Simulation summary

* adsorbed CH3CH2I on Mo(110) with preadsorbed O at 10.7 atoms/nm², 1.12 nm² cell: rev-vdW-DF2 (remark: the layer has a lower arrangement that the search missed) d_min(I–Mo), adsorbate I to surface Mo 2.89 angstrom, length of the C–H bond in the adsorbed state 1.10 angstrom, C-C bond length of the adsorbed species 1.50 angstrom, length of the C–I bond in the adsorbed state 2.27 angstrom